formula  symmetry  theory  modulus of rigidity [GPa]  elastic modulus (E) [GPa]
In7IrSe20  P1  r²SCAN+rVV10  11  27
CuGeON  Pmc21  r²SCAN+rVV10  48  119
LiVN2  Pna21  r2SCAN  51  128
Fe2GeO5  P-1  r²SCAN+U  75  191
Sc2SbTe  P63/mmc  r²SCAN+rVV10  43  106
Ba5SrO6  C2/m  r²SCAN+rVV10  40  104
h-MnInO3  P63cm  r²SCAN+U  69  184
NaSc3Se4  P63/mmc  r²SCAN+rVV10  32  81
CaV4O8  C2/m  r²SCAN+U  45  116
In4SnSe4  Pa-3  r²SCAN+rVV10  16  40
Hf2CuGe4  Cmcm  r2SCAN  80  199
Sc2C  P-3m1  r²SCAN+rVV10  35  93